First-principles data

Compound, Case, Method, Remark, Bond dissociation energy at 0 K [eV]
the gas-phase dissociation ZrCl3(OtBu) → ZrCl3 + OtBu, -, PBE0-D3(BJ)//ωB97X-D3(BJ), not checked against measurements, 5.02
the gas-phase dissociation SiHFBr → SiHBr + F, -, ωB97M-V//ωB97X-D3(BJ), not checked against measurements, 4.95
gas-phase dissociation Ir(C5Me5)(CO) → Ir(C5Me5) + CO, -, ωB97M-V//ωB97X-D3(BJ), not checked against measurements; far from the other functionals; a ground state's spin is unsure, 2.78
gas-phase dissociation BF3(thf) → BF2(thf) + F, thf: tetrahydrofuran, r²SCAN-D4//ωB97X-D3(BJ), not checked against measurements, 7.25
splitting of a free SiF2 molecule into neutral SiF and F fragments, -, PBE0-D3(BJ)//ωB97X-D3(BJ), not checked against measurements, 6.39
gas-phase dissociation AsCl2(NHMe) → AsCl(NHMe) + Cl, -, B2GP-PLYP-D3(BJ)//ωB97X-D3(BJ), not checked against measurements, 3.29
the gas-phase dissociation Ge(NH2)3 → Ge(NH2)2 + NH2, -, PBE0-D3(BJ)//ωB97X-D3(BJ), not checked against measurements, 1.50
the gas-phase dissociation ZrI4 → ZrI3 + I, -, r²SCAN-D4//ωB97X-D3(BJ), not checked against measurements, 3.41
gas-phase dissociation IrCp(OH2) → Ir(OH2) + Cp, -, B2GP-PLYP-D3(BJ)//ωB97X-D3(BJ), "not checked against measurements; includes a large, rough spin-orbit shift; a ground state's spin is unsure", 3.64
the gas-phase dissociation NHSiMe3 → (CH3)2SiNH + CH3, parent molecule: trimethylsilylaminyl radical, ωB97M-V//ωB97X-D3(BJ), not checked against measurements, 1.81
the gas-phase dissociation SiH2(OMe2) → SiH2 + Me2O, -, CCSD(T)//ωB97X-D3(BJ), not checked against measurements, 0.83
splitting of a free MoClBr molecule into neutral MoCl and Br fragments, -, r²SCAN-D4//ωB97X-D3(BJ), not checked against measurements, 3.39
gas-phase dissociation SnMeI3 → SnI3 + CH3, -, ωB97M-V//ωB97X-D3(BJ), not checked against measurements, 2.65
gas-phase dissociation MnMe(CO)2 → MnMe(CO) + CO, -, ωB97M-V//ωB97X-D3(BJ), not checked against measurements; a structure keeps a stray imaginary mode, 0.54
the gas-phase dissociation CO(OH)2 → HOCO + OH, parent molecule: carbonic acid, ωB97M-V//ωB97X-D3(BJ), not checked against measurements, 4.82
splitting of a free (COF)2 molecule into neutral CFCFO and O fragments, parent molecule: oxalyl fluoride, B2GP-PLYP-D3(BJ)//ωB97X-D3(BJ), not checked against measurements; a ground state's spin is unsure, 7.70
the gas-phase dissociation AsCl2(NHtBu) → AsCl2 + NHtBu, -, PBE0-D3(BJ)//ωB97X-D3(BJ), not checked against measurements, 2.74
the gas-phase dissociation AlBr → Al + Br, -, r²SCAN-D4//ωB97X-D3(BJ), not checked against measurements, 4.49
gas-phase dissociation GaMe(NH2) → GaMe + NH2, -, ωB97M-V//ωB97X-D3(BJ), not checked against measurements, 2.05
cleavage of the GaCl2–SiCl3 bond in gas-phase Ga(SiCl3)Cl2, -, ωB97M-V//ωB97X-D3(BJ), not checked against measurements, 2.87
gas-phase dissociation Ir(MeCp)(CO)2 → Ir(MeCp)(CO) + CO, -, ωB97M-V//ωB97X-D3(BJ), not checked against measurements; a ground state's spin is unsure, 2.80
splitting of a free VCl3I molecule into neutral VCl3 and I fragments, -, PBE0-D3(BJ)//ωB97X-D3(BJ), not checked against measurements, 1.72
splitting of a free SnHBr3 molecule into neutral SnHBr2 and Br fragments, -, B2GP-PLYP-D3(BJ)//ωB97X-D3(BJ), not checked against measurements, 3.14
gas-phase dissociation pyridine → C5H4N (SMILES [c]1ccncc1) + H, -, B2GP-PLYP-D3(BJ)//ωB97X-D3(BJ), not checked against measurements, 4.74